Calculations on the Zn(Y)^{0} defect in ZnRhY (P31m, no. 157) (27-atom cell) with r2SCAN meta-GGA yield an average outward breathing displacement of the defect's nearest neighbours of -0.070 Å and a largest displacement of a host atom of 0.322 Å.
Calculations on the Nb(Zr)^{0} defect in Nb2ZrN3 (P-6m2, no. 187) (48-atom cell) with r2SCAN meta-GGA yield an average outward breathing displacement of the defect's nearest neighbours of -0.028 Å and a largest displacement of a host atom of 0.029 Å.